DFT results

Within r2SCAN meta-GGA, cubic NaBe₄TaO₇ [F4̄3m] is found to have a highest piezoelectric coupling k² for thickness-longitudinal vibration of 0.0 %, a highest longitudinal piezoelectric charge constant of 0.3 pC/N, a maximum longitudinal piezoelectric constant e_33 of 0.08 C/m2, a highest e31,f of a substrate-clamped film of 0.07 C/m2, a largest g_33 over all crystal orientations of 2.1 mV m/N and a max. harvester FoM e31,f²/ε of 0.0 GPa.

monoclinic SbAsF₆ [Pm] was studied in r2SCAN meta-GGA, where its highest piezoelectric coupling k² for thickness-longitudinal vibration equals 49.2 %, its highest longitudinal piezoelectric charge constant equals 67.4 pC/N, its maximum longitudinal piezoelectric constant e_33 equals 1.24 C/m2, its highest e31,f of a substrate-clamped film equals 0.81 C/m2, its largest g_33 over all crystal orientations equals 412.5 mV m/N and its max. harvester FoM e31,f²/ε equals 9.1 GPa.

orthorhombic Sr(OH)F [Pmn2₁] was studied in r2SCAN meta-GGA, where its highest piezoelectric coupling k² for thickness-longitudinal vibration equals 0.2 %, its highest longitudinal piezoelectric charge constant equals 8.0 pC/N, its maximum longitudinal piezoelectric constant e_33 equals 0.10 C/m2, its largest g_33 over all crystal orientations equals 122.0 mV m/N, its hydrostatic charge constant (d_h) equals 0.1 pC/N and its largest shear piezoelectric strain constant equals 12.2 pC/N.

huntite-type HoAl₃(BO₃)₄ was studied in r2SCAN meta-GGA, where its highest piezoelectric coupling k² for thickness-longitudinal vibration equals 2.3 %, its highest longitudinal piezoelectric charge constant equals 5.5 pC/N, its maximum longitudinal piezoelectric constant e_33 equals 0.93 C/m2, its highest e31,f of a substrate-clamped film equals 1.52 C/m2, its largest g_33 over all crystal orientations equals 55.5 mV m/N and its max. harvester FoM e31,f²/ε equals 26.5 GPa.

rhombohedral Bi₂ScAlO₆ [R3] was studied in r2SCAN meta-GGA, where its highest piezoelectric coupling k² for thickness-longitudinal vibration equals 38.4 %, its highest longitudinal piezoelectric charge constant equals 63.7 pC/N, its maximum longitudinal piezoelectric constant e_33 equals 5.50 C/m2, its highest e31,f of a substrate-clamped film equals 4.79 C/m2, its largest g_33 over all crystal orientations equals 90.8 mV m/N and its max. harvester FoM e31,f²/ε equals 29.9 GPa.

Within r2SCAN meta-GGA, NaMg2Se2Cl [Cmc21] is found to have a highest piezoelectric coupling k² for thickness-longitudinal vibration of 8.3 %, a highest longitudinal piezoelectric charge constant of 18.2 pC/N, a maximum longitudinal piezoelectric constant e_33 of 0.51 C/m2, a highest e31,f of a substrate-clamped film of 0.48 C/m2, a largest g_33 over all crystal orientations of 261.0 mV m/N and a max. harvester FoM e31,f²/ε of 3.8 GPa.

Within r2SCAN+rVV10, InPS4 [I-4] is found to have a highest piezoelectric coupling k² for thickness-longitudinal vibration of 0.8 %, a highest longitudinal piezoelectric charge constant of 5.3 pC/N, a maximum longitudinal piezoelectric constant e_33 of 0.19 C/m2, a highest e31,f of a substrate-clamped film of 0.35 C/m2, a largest g_33 over all crystal orientations of 66.8 mV m/N and a max. harvester FoM e31,f²/ε of 1.3 GPa.

Within r2SCAN+rVV10, cubic Na₃SbS₄ is found to have a highest piezoelectric coupling k² for thickness-longitudinal vibration of 25.4 %, a maximum longitudinal piezoelectric constant e_33 of 1.05 C/m2 and a hydrostatic charge constant (d_h) of 0.0 pC/N.

Within r2SCAN meta-GGA, Ba3Nd2Y2O9 [R32] is found to have a highest piezoelectric coupling k² for thickness-longitudinal vibration of 0.0 %, a highest longitudinal piezoelectric charge constant of 0.5 pC/N, a maximum longitudinal piezoelectric constant e_33 of 0.05 C/m2, a highest e31,f of a substrate-clamped film of 0.19 C/m2, a largest g_33 over all crystal orientations of 2.8 mV m/N and a max. harvester FoM e31,f²/ε of 0.2 GPa.

tetragonal NaAlGeO₄ [I4̄] was studied in r2SCAN meta-GGA, where its highest piezoelectric coupling k² for thickness-longitudinal vibration equals 5.7 %, its highest longitudinal piezoelectric charge constant equals 8.6 pC/N, its maximum longitudinal piezoelectric constant e_33 equals 0.55 C/m2, its highest e31,f of a substrate-clamped film equals 0.82 C/m2, its largest g_33 over all crystal orientations equals 148.7 mV m/N and its max. harvester FoM e31,f²/ε equals 10.7 GPa.

Within r2SCAN meta-GGA, defect chalcopyrite CdAl₂S₄ [I4̄] is found to have a highest piezoelectric coupling k² for thickness-longitudinal vibration of 1.6 %, a highest longitudinal piezoelectric charge constant of 4.9 pC/N, a maximum longitudinal piezoelectric constant e_33 of 0.31 C/m2, a highest e31,f of a substrate-clamped film of 0.27 C/m2, a largest g_33 over all crystal orientations of 70.8 mV m/N and a max. harvester FoM e31,f²/ε of 1.1 GPa.

Within r2SCAN+rVV10, NaLi3I4 [Pmn21] is found to have a highest piezoelectric coupling k² for thickness-longitudinal vibration of 7.2 %, a highest longitudinal piezoelectric charge constant of 30.7 pC/N, a maximum longitudinal piezoelectric constant e_33 of 0.26 C/m2, a highest e31,f of a substrate-clamped film of 0.29 C/m2, a largest g_33 over all crystal orientations of 569.0 mV m/N and a max. harvester FoM e31,f²/ε of 1.9 GPa.

BaHSeI [P63mc] was studied in r2SCAN+rVV10, where its highest piezoelectric coupling k² for thickness-longitudinal vibration equals 1.8 %, its highest longitudinal piezoelectric charge constant equals 6.4 pC/N, its maximum longitudinal piezoelectric constant e_33 equals 0.17 C/m2, its largest g_33 over all crystal orientations equals 105.8 mV m/N, its hydrostatic charge constant (d_h) equals 7.9 pC/N and its largest shear piezoelectric strain constant equals 12.4 pC/N.

Within r2SCAN+rVV10, rhombohedral K₂AgBiCl₆ [R3] is found to have a highest piezoelectric coupling k² for thickness-longitudinal vibration of 6.8 %, a maximum longitudinal piezoelectric constant e_33 of 0.44 C/m2 and a hydrostatic charge constant (d_h) of 16.4 pC/N.

Within r2SCAN+rVV10, NaZn2Cl5 [P21] is found to have a highest piezoelectric coupling k² for thickness-longitudinal vibration of 19.9 %, a maximum longitudinal piezoelectric constant e_33 of 0.53 C/m2, a highest e31,f of a substrate-clamped film of 0.45 C/m2, a max. harvester FoM e31,f²/ε of 3.5 GPa, a hydrostatic charge constant (d_h) of 7.7 pC/N and a highest piezoelectric coupling k² for thickness-shear vibration of 25.1 %.

hexagonal NaSnBr₃ [P6₃] was studied in r2SCAN+rVV10, where its highest piezoelectric coupling k² for thickness-longitudinal vibration equals 47.6 %, its highest longitudinal piezoelectric charge constant equals 79.2 pC/N, its maximum longitudinal piezoelectric constant e_33 equals 1.90 C/m2, its highest e31,f of a substrate-clamped film equals 0.94 C/m2, its largest g_33 over all crystal orientations equals 176.3 mV m/N and its max. harvester FoM e31,f²/ε equals 3.1 GPa.

rhombohedral Mg₂TiO₄ [R3m] was studied in r2SCAN meta-GGA, where its highest piezoelectric coupling k² for thickness-longitudinal vibration equals 1.6 %, its highest longitudinal piezoelectric charge constant equals 3.7 pC/N, its maximum longitudinal piezoelectric constant e_33 equals 0.69 C/m2, its highest e31,f of a substrate-clamped film equals 0.68 C/m2, its largest g_33 over all crystal orientations equals 33.9 mV m/N and its max. harvester FoM e31,f²/ε equals 5.2 GPa.

Within r2SCAN meta-GGA, orthorhombic RbHClF [Pmn2₁] is found to have a highest piezoelectric coupling k² for thickness-longitudinal vibration of 9.2 %, a maximum longitudinal piezoelectric constant e_33 of 0.26 C/m2 and a hydrostatic charge constant (d_h) of 14.7 pC/N.

beta-B₂O₃ [Cmc2₁] was studied in r2SCAN meta-GGA, where its highest piezoelectric coupling k² for thickness-longitudinal vibration equals 2.5 %, its highest longitudinal piezoelectric charge constant equals 2.1 pC/N, its maximum longitudinal piezoelectric constant e_33 equals 0.75 C/m2, its highest e31,f of a substrate-clamped film equals 0.90 C/m2, its largest g_33 over all crystal orientations equals 36.1 mV m/N and its max. harvester FoM e31,f²/ε equals 14.3 GPa.

monoclinic LiZn₂Cl₅ [P2₁] was studied in r2SCAN+rVV10, where its highest piezoelectric coupling k² for thickness-longitudinal vibration equals 6.4 %, its highest longitudinal piezoelectric charge constant equals 12.9 pC/N, its maximum longitudinal piezoelectric constant e_33 equals 0.29 C/m2, its highest e31,f of a substrate-clamped film equals 0.25 C/m2, its largest g_33 over all crystal orientations equals 280.0 mV m/N and its max. harvester FoM e31,f²/ε equals 1.3 GPa.

Within r2SCAN+rVV10, GaPO4 [I-4] is found to have a highest piezoelectric coupling k² for thickness-longitudinal vibration of 3.4 %, a highest longitudinal piezoelectric charge constant of 6.7 pC/N, a maximum longitudinal piezoelectric constant e_33 of 0.30 C/m2, a highest e31,f of a substrate-clamped film of 0.50 C/m2, a largest g_33 over all crystal orientations of 152.1 mV m/N and a max. harvester FoM e31,f²/ε of 5.9 GPa.

monoclinic NaLiY₂O₄ [C2] was studied in r2SCAN meta-GGA, where its highest piezoelectric coupling k² for thickness-longitudinal vibration equals 9.2 %, its highest longitudinal piezoelectric charge constant equals 19.3 pC/N, its maximum longitudinal piezoelectric constant e_33 equals 1.97 C/m2, its highest e31,f of a substrate-clamped film equals 2.56 C/m2, its largest g_33 over all crystal orientations equals 76.6 mV m/N and its max. harvester FoM e31,f²/ε equals 25.2 GPa.

Within r2SCAN meta-GGA, trigonal Na₃Sb(AsF₆)₂F₆ [P312] is found to have a highest piezoelectric coupling k² for thickness-longitudinal vibration of 0.3 %, a highest longitudinal piezoelectric charge constant of 9.4 pC/N, a maximum longitudinal piezoelectric constant e_33 of 0.06 C/m2, a highest e31,f of a substrate-clamped film of 0.22 C/m2, a largest g_33 over all crystal orientations of 260.0 mV m/N and a max. harvester FoM e31,f²/ε of 1.4 GPa.

Within r2SCAN meta-GGA, rhombohedral Rb₃TbCl₆ [R3] is found to have a highest piezoelectric coupling k² for thickness-longitudinal vibration of 7.3 %, a maximum longitudinal piezoelectric constant e_33 of 0.24 C/m2, a highest e31,f of a substrate-clamped film of 0.20 C/m2, a max. harvester FoM e31,f²/ε of 0.7 GPa and a hydrostatic charge constant (d_h) of 16.2 pC/N.

monoclinic TbInTa₂O₈ [P2] was studied in r2SCAN meta-GGA, where its highest piezoelectric coupling k² for thickness-longitudinal vibration equals 7.5 %, its maximum longitudinal piezoelectric constant e_33 equals 1.67 C/m2, its highest e31,f of a substrate-clamped film equals 3.31 C/m2, its max. harvester FoM e31,f²/ε equals 38.1 GPa, its hydrostatic charge constant (d_h) equals 3.1 pC/N and its lowest eigenvalue of the piezoelectric strain tensor d_3jk (field along polar axis 3) equals -4.0 pC/N.

Within r2SCAN+rVV10, half-Heusler LiZnP is found to have a highest piezoelectric coupling k² for thickness-longitudinal vibration of 2.6 %, a highest longitudinal piezoelectric charge constant of 5.7 pC/N, a maximum longitudinal piezoelectric constant e_33 of 0.72 C/m2, a largest g_33 over all crystal orientations of 44.0 mV m/N, a hydrostatic charge constant (d_h) of 0.0 pC/N and a largest shear piezoelectric strain constant of 9.9 pC/N.

trigonal K₃Nb₃O₆(BO₃)₂ [P31m] was studied in r2SCAN meta-GGA, where its highest piezoelectric coupling k² for thickness-longitudinal vibration equals 43.1 %, its highest longitudinal piezoelectric charge constant equals 36.8 pC/N, its maximum longitudinal piezoelectric constant e_33 equals 4.38 C/m2, its highest e31,f of a substrate-clamped film equals 2.30 C/m2, its largest g_33 over all crystal orientations equals 108.0 mV m/N and its max. harvester FoM e31,f²/ε equals 17.0 GPa.

tetragonal LiBF₄ [I4̄] was studied in r2SCAN meta-GGA, where its highest piezoelectric coupling k² for thickness-longitudinal vibration equals 9.5 %, its maximum longitudinal piezoelectric constant e_33 equals 0.14 C/m2, its highest e31,f of a substrate-clamped film equals 0.22 C/m2, its max. harvester FoM e31,f²/ε equals 2.0 GPa and its hydrostatic charge constant (d_h) equals 0.0 pC/N.

Within r2SCAN meta-GGA, monoclinic VO₂F [Cc] is found to have a highest piezoelectric coupling k² for thickness-longitudinal vibration of 59.4 %, a maximum longitudinal piezoelectric constant e_33 of 2.97 C/m2 and a hydrostatic charge constant (d_h) of 16.1 pC/N.

alpha-ZnCl₂ was studied in r2SCAN+rVV10, where its highest piezoelectric coupling k² for thickness-longitudinal vibration equals 1.9 %, its highest longitudinal piezoelectric charge constant equals 7.2 pC/N, its maximum longitudinal piezoelectric constant e_33 equals 0.18 C/m2, its largest g_33 over all crystal orientations equals 149.2 mV m/N, its hydrostatic charge constant (d_h) equals 0.0 pC/N and its largest shear piezoelectric strain constant equals 21.3 pC/N.

monoclinic CsVB₂O₆ [Cc] was studied in r2SCAN meta-GGA, where its highest piezoelectric coupling k² for thickness-longitudinal vibration equals 5.7 %, its highest longitudinal piezoelectric charge constant equals 21.4 pC/N, its maximum longitudinal piezoelectric constant e_33 equals 0.40 C/m2, its highest e31,f of a substrate-clamped film equals 0.38 C/m2, its largest g_33 over all crystal orientations equals 433.0 mV m/N and its max. harvester FoM e31,f²/ε equals 2.7 GPa.

Within r2SCAN meta-GGA, tetragonal KNa₃Al₄Si₄O₁₆ [I4̄] is found to have a highest piezoelectric coupling k² for thickness-longitudinal vibration of 2.5 %, a highest longitudinal piezoelectric charge constant of 5.8 pC/N, a maximum longitudinal piezoelectric constant e_33 of 0.35 C/m2, a highest e31,f of a substrate-clamped film of 0.50 C/m2, a largest g_33 over all crystal orientations of 109.9 mV m/N and a max. harvester FoM e31,f²/ε of 4.1 GPa.